Calculated properties

According to ωB97M-V/SMD//B3LYP-D4, aqueous-phase Si–N bond breaking by H3PO4 in silicon nitride modeled by the Si(OH)F2-NHSiH3 cluster (3 extra explicit H2O, [etchant] = 1 M, associative pathway) (remark: this method missed its lab check; the change with temperature is unreliable; ωB97M-V's Si-N barriers are far below those from measured etch rates) has an overall free-energy barrier ΔG‡ (80 °C, largest climb from the reactants or any earlier minimum) of 45.7 kJ mol⁻¹, a log₁₀(k_TST/s⁻¹) per bond (80 °C, [etchant] = 1 M) of 6.1, an overall free-energy barrier ΔG‡ (160 °C, largest climb from the reactants or any earlier minimum) of 64.7 kJ mol⁻¹ and a log₁₀(k_TST/s⁻¹) per bond (160 °C, [etchant] = 1 M) of 5.2.